DFT results

We ran DFT (PBEsol) on Mn3Ta2O8 in I41/a and found that its μ_spin(Mn) is 4.01 μB.